At the r2SCAN level, an O atom (bonded to 3 Ga; 2.10 Å from the defect) at an O vacancy holding one H (charge -1; as H on metal; the missing O was bonded to 3 Ga; nearest metals Ga at 1.7 Å, Ga at 1.7 Å, Ga at 1.7 Å, Ga at 3.5 Å and Ga at 3.7 Å) in amorphous In-Ga-Zn oxide (In:Ga:Zn = 1:4:1) (remark: not checked against measurements; a learned potential made the glass; metals trap two of the electrons, and in HSE06 such forms are almost never as stable as charge +1; without the cell's charged background, about 0.2 eV higher per unit of positive charge; with the core hole its sign may differ) shows an initial-state O 1s binding-energy shift (relative to its element's mean in the defect-free film) of -0.09 eV and an initial-state O 1s binding-energy shift (relative to the same atom without the defect) of 0.15 eV. According to HSE06 + one-dimensional multiphonon theory, the (C$_{\mathrm{Si}}$–V$_{\mathrm{N}}$) defect complex in β-Si$_{3}$N$_{4}$ (N site with Si coordination number 3 and average bond distance 1.73 Å, supercell moment 0 μB for charge +1, 1 μB for charge 0) (remark: such values missed their lab check badly, and real capture can be far faster) has a direct multiphonon capture cross-section at 300 K (hole capture at charge 0) of 1.5e-20 cm², a direct multiphonon capture cross-section at 150 K (hole capture at charge 0) of 1.3e-20 cm², a direct multiphonon capture cross-section at 450 K (hole capture at charge 0) of 3e-20 cm², a direct multiphonon capture coefficient at 300 K (hole capture at charge 0) of 1.8e-13 cm³/s and an activation energy of the capture cross-section near 300 K (hole capture at charge 0) of 0.03 eV. According to RPBE//r2SCAN+rVV10, the reaction Y-O-H* + Sn(NMe2)4 → Y-O-Sn(NMe2)3* + HNMe2 (next cycle's ligand exchange; following O-H* + YCp3 → O-Y(C5H5)2* + CpH and then O-Y(C5H5)2* + H2O → O-Y(C5H5)(OH)* + CpH and then O-Y(C5H5)(OH)* + H2O → O-Y(OH)2* + CpH; the grafted Y is bonded to three O and one OH of the surface) on α-cristobalite SiO$_{2}$(101) surface with 4.9 single silanol groups/nm² (1.63 nm² supercell) (remark: not checked against measurements; a surface group had already gained or lost an atom, unlike in the equation; the starting fragment isn't quite the equation's) has an adsorption energy before reaction (negative if bound) of -0.05 eV, a reaction energy (from the separated reactants to the separated products) of -0.15 eV, a reaction energy (from the separated reactants to the adsorbed products, before desorption) of 0.06 eV and a desorption energy of the gaseous product of -0.21 eV. At the r2SCAN+rVV10 level, the reaction Ge-Ge + HCl → Ge-Cl + H-Ge of one molecule with one Ge-Ge bond in GeSe glass (at one 2.58 Å bond picked for a low transition state, with the attacked Ge bonded to 3 Se and 1 Ge, and the leaving Ge to 1 Se and 2 Ge at angles of 93° and 97° to the bond, in the product) (remark: a learned potential made the glass; the attacked bond doesn't fully break) shows a Bader charge of the attacked Ge of 0.89 e, a Bader charge of the leaving Ge of 0.63 e, a Bader charge of the molecule's Cl of -0.62 e and a Bader charge of the transferred H of -0.26 e.